Simulation summary

formula & theory & remark & solute segregation energy from the preferred site in bulk copper (negative for binding) [eV] \\
\hline
Mg diffusion within the Σ5 symmetric tilt grain boundary with (310) boundary plane and [001] tilt axis in fcc Cu & PBEsol & the same calculation in r2SCAN missed its lab check & -0.96 \\